{"compound": "LaPdCuSi2", "space_group": "I-4m2, #119", "method": "r2SCAN meta-GGA", "width of the photon-energy range with indefinite permittivity [eV]": 0.00, "metric chroma (C*)": 2, "perceptual lightness L*": 71.8, "colour coordinate a*": 0.00, "CIE 1976 colour parameter b*": 2, "lowest principal plasma energy [eV]": 4.95}
{"compound": "LaIr3", "space_group": "R-3m", "method": "r2SCAN meta-GGA", "width of the photon-energy range with indefinite permittivity [eV]": 0.00, "metric chroma (C*)": 4, "perceptual lightness L*": 83, "colour coordinate a*": 1, "CIE 1976 colour parameter b*": 4, "lowest principal plasma energy [eV]": 2.89}
{"compound": "Mn5Ir", "space_group": "Cmmm, #65", "method": "r2SCAN meta-GGA", "width of the photon-energy range with indefinite permittivity [eV]": 0.00, "metric chroma (C*)": 1, "perceptual lightness L*": 79, "colour coordinate a*": -1, "CIE 1976 colour parameter b*": 1, "lowest principal plasma energy [eV]": 2.36}
{"compound": "YZr2Sn", "space_group": "Fm-3m", "method": "r2SCAN meta-GGA", "width of the photon-energy range with indefinite permittivity [eV]": 0.00, "metric chroma (C*)": 7, "perceptual lightness L*": 75.8, "colour coordinate a*": 3, "CIE 1976 colour parameter b*": 6, "lowest principal plasma energy [eV]": 3.31}
{"compound": "Fe6AlB2", "space_group": "Immm, #71", "method": "r2SCAN meta-GGA", "width of the photon-energy range with indefinite permittivity [eV]": 0.00, "metric chroma (C*)": 2, "perceptual lightness L*": 79, "colour coordinate a*": 0.00, "CIE 1976 colour parameter b*": 2, "lowest principal plasma energy [eV]": 2.82}
{"compound": "D022 titanium trialuminide", "space_group": "I4/mmm, #139", "method": "r2SCAN meta-GGA", "width of the photon-energy range with indefinite permittivity [eV]": 0.00, "metric chroma (C*)": 6, "perceptual lightness L*": 79.4, "colour coordinate a*": -5, "CIE 1976 colour parameter b*": 2, "lowest principal plasma energy [eV]": 4.14}
{"compound": "ThAl4Si2", "space_group": "Cmmm, #65", "method": "r2SCAN meta-GGA", "width of the photon-energy range with indefinite permittivity [eV]": 0.00, "metric chroma (C*)": 0.0, "perceptual lightness L*": 89, "colour coordinate a*": 0.00, "CIE 1976 colour parameter b*": 0.0, "lowest principal plasma energy [eV]": 5.17}
{"compound": "Ca2Rh3Si", "space_group": "R-3m", "method": "r2SCAN meta-GGA", "width of the photon-energy range with indefinite permittivity [eV]": 0.00, "metric chroma (C*)": 4, "perceptual lightness L*": 82, "colour coordinate a*": -2, "CIE 1976 colour parameter b*": 3, "lowest principal plasma energy [eV]": 3.79}
{"compound": "UHf3N4", "space_group": "R-3m, #166", "method": "r2SCAN meta-GGA", "width of the photon-energy range with indefinite permittivity [eV]": 0.00, "metric chroma (C*)": 10, "perceptual lightness L*": 83, "colour coordinate a*": -1, "CIE 1976 colour parameter b*": 9.7, "lowest principal plasma energy [eV]": 5.48}
{"compound": "Cu4Al", "space_group": "P213, #198", "method": "r2SCAN meta-GGA", "width of the photon-energy range with indefinite permittivity [eV]": 0.00, "metric chroma (C*)": 4, "perceptual lightness L*": 84.5, "colour coordinate a*": 3, "CIE 1976 colour parameter b*": 2, "lowest principal plasma energy [eV]": 3.96}
{"compound": "Bi10Se3", "space_group": "R-3m, #166", "method": "r2SCAN meta-GGA", "width of the photon-energy range with indefinite permittivity [eV]": 0.00, "metric chroma (C*)": 5, "perceptual lightness L*": 83, "colour coordinate a*": -2, "CIE 1976 colour parameter b*": -4, "integrated solar absorptance A_sol of an optically flat surface [%]": 42}
{"compound": "Sc3AsTe2", "space_group": "C2/m, #12", "method": "r2SCAN meta-GGA", "width of the photon-energy range with indefinite permittivity [eV]": 0.20, "metric chroma (C*)": 3, "perceptual lightness L*": 60, "colour coordinate a*": 0.00, "CIE 1976 colour parameter b*": -3, "lowest principal plasma energy [eV]": 2.62}
{"compound": "In8S", "space_group": "I4/mmm, #139", "method": "r2SCAN meta-GGA", "width of the photon-energy range with indefinite permittivity [eV]": 0.00, "metric chroma (C*)": 1, "perceptual lightness L*": 90.4, "colour coordinate a*": 0.00, "CIE 1976 colour parameter b*": 1, "lowest principal plasma energy [eV]": 5.63}
{"compound": "ordered Ta0.5Nb0.5C", "space_group": "C2/m, #12", "method": "r2SCAN meta-GGA", "width of the photon-energy range with indefinite permittivity [eV]": 0.00, "metric chroma (C*)": 19, "perceptual lightness L*": 74, "colour coordinate a*": 4, "CIE 1976 colour parameter b*": 18.6, "lowest principal plasma energy [eV]": 7.35}
{"compound": "LiLa3Se4", "space_group": "Pm-3m", "method": "r2SCAN+rVV10", "width of the photon-energy range with indefinite permittivity [eV]": 0.00, "metric chroma (C*)": 8, "perceptual lightness L*": 42, "colour coordinate a*": -8, "CIE 1976 colour parameter b*": 1, "lowest principal plasma energy [eV]": 4.06}
{"compound": "Sr2CuMnO3S", "space_group": "P4/nmm", "method": "r2SCAN meta-GGA", "width of the photon-energy range with indefinite permittivity [eV]": 0.00, "metric chroma (C*)": 2, "perceptual lightness L*": 48, "colour coordinate a*": 0.00, "CIE 1976 colour parameter b*": -2, "integrated solar absorptance A_sol of an optically flat surface [%]": 83}
{"compound": "Tc2N", "space_group": "P63/mmc, #194", "method": "r2SCAN+rVV10", "width of the photon-energy range with indefinite permittivity [eV]": 0.00, "metric chroma (C*)": 3, "perceptual lightness L*": 79, "colour coordinate a*": 0.00, "CIE 1976 colour parameter b*": -3, "lowest principal plasma energy [eV]": 5.40}
{"compound": "Sr2AgIn3", "space_group": "Cm, #8", "method": "r2SCAN meta-GGA", "width of the photon-energy range with indefinite permittivity [eV]": 0.00, "metric chroma (C*)": 5, "perceptual lightness L*": 82, "colour coordinate a*": -2, "CIE 1976 colour parameter b*": 5, "lowest principal plasma energy [eV]": 2.82}